In17Al6SbO36 in P1 by DFT (r2SCAN) → mass density 6.52 g/cm3, energy above the lowest-energy combination of other phases 50 meV atom⁻¹, energy of cohesion 4.92 eV/atom
HgIn4Te3 in P-3m1 by r2SCAN+rVV10 → mass density 6.29 g/cm3, energy above the lowest-energy combination of other phases 117 meV atom⁻¹, energy of cohesion 2.57 eV/atom, DOS at EF 0.25 per eV per atom
Sc8Al24(CN)N31 in P1, no spin by DFT (r2SCAN) → mass density 3.30 g/cm3, energy of cohesion 5.80 eV/atom
scandium nickel phosphide (ScNiP) in Pnma by DFT (PBEsol) → mass density 5.51 g/cm3, energy above the lowest-energy combination of other phases -110 meV atom⁻¹, DOS at EF 0.07 per eV per atom
Y₃Si₆N₁₁ in P4bm by DFT (r2SCAN) → mass density 4.12 g/cm3, energy above the lowest-energy combination of other phases -44 meV atom⁻¹, energy of cohesion 6.19 eV/atom
Bi10Te3 in R-3m by r2SCAN+rVV10 → mass density 8.91 g/cm3, energy above the lowest-energy combination of other phases 6 meV atom⁻¹, energy of cohesion 2.62 eV/atom, DOS at EF 0.06 per eV per atom
Sc₂GeTe₄ in R3̄m by r2SCAN+rVV10 → mass density 5.46 g/cm3, energy above the lowest-energy combination of other phases 75 meV atom⁻¹, energy of cohesion 4.17 eV/atom
neodymium magnesium zirconium oxide (Nd₂MgZrO₆) in P2₁/c by DFT (r2SCAN) → mass density 6.44 g/cm3, energy above the lowest-energy combination of other phases 4 meV atom⁻¹
Mg15Al in P-6m2 by DFT (r2SCAN) → mass density 1.84 g/cm3, energy above the lowest-energy combination of other phases 11 meV atom⁻¹, energy of cohesion 1.82 eV/atom, DOS at EF 0.37 per eV per atom
calcium bismuth oxide (Ca₃BiO) in Pm3̄m, spin-paired calculation by r2SCAN+rVV10 → mass density 5.12 g/cm3, energy of cohesion 4.15 eV/atom, DOS at EF 0.537 per eV per atom
AlF3 in Pm-3m by DFT (r2SCAN) → mass density 3.00 g/cm3, energy above the lowest-energy combination of other phases 10 meV atom⁻¹, energy of cohesion 5.42 eV/atom [experiment: AlF3 (R-3c): density = 3.07 g/cm³ (288 to 298 K), cohesive energy = 510 kcal/mol (298 K)]
AgCuHgSiS₄ in I4̄ by DFT (r2SCAN) → mass density 5.30 g/cm3, energy above the lowest-energy combination of other phases 7 meV atom⁻¹, energy of cohesion 3.42 eV/atom
CdMn₁₅O₄F₂₄ in Cm by r2SCAN+U → mass density 4.52 g/cm3, energy above the lowest-energy combination of other phases 6 meV atom⁻¹
Mg3BN3 in P63cm by DFT (r2SCAN) → mass density 2.41 g/cm3, energy of cohesion 4.71 eV/atom [experiment: Mg3BN3 (tetragonal, high-pressure phase): density = 2.75 g/cm³]
Sc4Pt3Ga in R3m by DFT (r2SCAN) → mass density 9.68 g/cm3, energy above the lowest-energy combination of other phases 20 meV atom⁻¹, energy of cohesion 5.66 eV/atom, DOS at EF 0.49 per eV per atom
Ti₄Pb intermetallic in I4/m by DFT (r2SCAN) → mass density 7.18 g/cm3, energy above the lowest-energy combination of other phases -11 meV atom⁻¹, energy of cohesion 4.43 eV/atom, DOS at EF 0.26 per eV per atom
Li₆Pt₂Cu intermetallic in R3̄m by DFT (r2SCAN) → mass density 6.86 g/cm3, energy above the lowest-energy combination of other phases -1 meV atom⁻¹, energy of cohesion 3.13 eV/atom, DOS at EF 0.26 per eV per atom
barium strontium titanium oxide (BaSr₃Ti₄O₁₂) in Im3̄m by r2SCAN+rVV10 → mass density 5.39 g/cm3, energy above the lowest-energy combination of other phases 5 meV atom⁻¹, energy of cohesion 6.61 eV/atom
lithium uranium oxide (LiUO₃) in R3c by r2SCAN+U → mass density 7.60 g/cm3, energy above the lowest-energy combination of other phases -34 meV atom⁻¹
yttrium thallium indium selenide (Y₄TlInSe₂) in P6̄m2 by DFT (r2SCAN) → mass density 6.43 g/cm3, energy above the lowest-energy combination of other phases 53 meV atom⁻¹, energy of cohesion 4.50 eV/atom, DOS at EF 0.58 per eV per atom
Ta₃Mo intermetallic in Immm by DFT (r2SCAN) → mass density 15.28 g/cm3, energy above the lowest-energy combination of other phases 7 meV atom⁻¹, energy of cohesion 7.49 eV/atom, DOS at EF 0.88 per eV per atom
lithium neodymium titanium oxide (LiNdTi₂O₆) in Pmc2₁ by DFT (r2SCAN) → mass density 5.06 g/cm3, energy above the lowest-energy combination of other phases 13 meV atom⁻¹
GeSeS in P2₁/c by DFT (r2SCAN) → mass density 3.35 g/cm3, energy above the lowest-energy combination of other phases 4 meV atom⁻¹, energy of cohesion 3.48 eV/atom [experiment: GeSeS (β): density = 3.6 g/cm³ (after shock compression)]
silver magnesium gallium selenide (AgMgGaSe₃) in C222₁ by DFT (r2SCAN) → mass density 4.80 g/cm3, energy above the lowest-energy combination of other phases 9 meV atom⁻¹, energy of cohesion 3.34 eV/atom